First-principles data

Compound	System	Theory	Remark	log10 of the reactive sticking coefficient at 250 °C
pristine TiN(100)	reaction Ru(dmbd)(CO)3 → Ru(dmbd)(CO)2* + CO* (Ru(dmbd)(CO)3 = tricarbonyl(2,3-dimethylbutadiene)ruthenium) at a full inhibitor layer of butylphosphonic acid (bound by BuPO3H2 → PC4H10O3* + ½ H2; 5.6 per nm²), less one molecule per cell,, A = 1.78 nm², P = 10 Pa	transition-state theory on optB88-vdW//r2SCAN+rVV10	not checked against measurements; from a constrained structure, not a true saddle; with estimated vibrations	-44.2
clean (110) surface of tungsten	reaction HfCpCl3 → Hf(C5H5)Cl2* + Cl* (HfCpCl3 = trichloro(cyclopentadienyl)hafnium) at a full inhibitor layer of (dimethylamino)trimethylsilane (bound by SiMe3(NMe2) → SiC5H14N* + ½ H2; 2.0 per nm²), less one molecule per cell,, A = 1.48 nm², P = 10 Pa	transition-state theory on rev-vdW-DF2//r2SCAN+rVV10	not checked against measurements; an upper limit; with estimated vibrations	0.0
clean (110) surface of molybdenum	reaction MoO2Br2 → MoBr* + O* + O* + Br* (in which further bonds part too), A = 1.12 nm², P = 10 Pa	transition-state theory on r2SCAN+rVV10	this method missed its lab check on sticking probabilities; an upper limit; no saddle was found	0.0
amorphous Si3N4 with 4.3×10¹⁴ cm⁻² NH2 and 4.3×10¹⁴ cm⁻² NH	reaction N-H* + MoCl5 → N-MoCl4* + HCl, A = 1.16 nm², P = 10 Pa	transition-state theory on HSE06-D3(BJ)//r2SCAN+rVV10	r2SCAN+rVV10 missed its lab check on sticking probabilities; its edge-sharing tetrahedra may be unusually reactive; one patch of a glass that a learned potential made; the slab has a lower form	0.0
a-WO3 with 4.1 OH/nm² (W native oxide model)	reaction O-H* + HfCp(OMe)3 → O-Hf(C5H5)(OMe)2* + MeOH (HfCp(OMe)3 = (cyclopentadienyl)trimethoxohafnium), A = 1.46 nm², P = 10 Pa	transition-state theory on rev-vdW-DF2//r2SCAN+rVV10	this method missed its lab check on sticking probabilities; an upper limit; no saddle was found; one patch of a glass that a learned potential made	0.0